DFT results

- La2AsTe (R-3m), ε_biax = +1% in the (11-20) plane: vdW-DF3-opt1 volume 31 Å3/atom
- BaSrAuBi (F-43m): DFT (LDA) volume 31 Å3/atom
- WMo3SSe7 (P3m1), P = 6 GPa: HSE06+D3(BJ) volume 17 Å3/atom
- CdZn4Se4Te (R3m), ε_biax = -0.8% in the (11-20) plane: SOGGA volume 24 Å3/atom
- Ta4NbCN4 (P3m1): DFT (r2SCAN) volume 11 Å3/atom
- Co2HfV (P4/mmm): rev-vdW-DF2 volume 14 Å3/atom
- Sr2WO5 (C2/c): GAM (remark: doubtful) volume 15 Å3/atom
- Au2CuSbS4 (I-42m): DFT (PBEsol) volume 22 Å3/atom
- Cs4TeSeS4 (Cm): DFT (r2SCAN) volume 37 Å3/atom
- ScTlSnBr6 (P312), uniaxial strain ε = -1.5% along [1-100]: SevenNet-l3i5 (machine-learned potential) volume 39 Å3/atom
- ZrVI6 (P-31m): HSE06+D3(BJ) (remark: not the ground state) volume 35 Å3/atom
- In4GaAs2Bi3 (R3m): DFT (LDA) volume 32 Å3/atom
- HfVO4 (I41md): DFT (PBEsol) volume 11 Å3/atom
- InBSb2 (P-4m2), uniaxial strain ε = -1% along [100]: hybrid DFT (HSE06) volume 25 Å3/atom
- Ti2Rh2CoNi3 (Fmmm): DFT (PBEsol) volume 12 Å3/atom
- HfTiNb8 (Cmmm): r2SCAN+SOC volume 18 Å3/atom
- SnGe2SiS8 (P-4): DFT (PBEsol) volume 24 Å3/atom
- K2AcSbS4 (P2/m): BLYP volume 31 Å3/atom
- Ba2SrO3 (P-3m1): PET-OMAD-S (machine-learned potential) volume 19 Å3/atom
- HgAuBi2As2 (Pm): optPBE-vdW volume 28 Å3/atom
- CuAlSn2O6 (R3), P = 16 GPa: hybrid DFT (HSE06) volume 10 Å3/atom
- K2ThBr6 (P-31m), uniaxial strain ε = -1% along [11-20]: PET-OMat-S+D3(BJ) (machine-learned potential) volume 39 Å3/atom
- LaAlCO (R-3m): hybrid DFT (HSE06) volume 15 Å3/atom
- InAlN2 (Pmn21), +0.8% uniaxial strain along [010]: PET-MAD-S 1.6 (machine-learned potential) volume 13 Å3/atom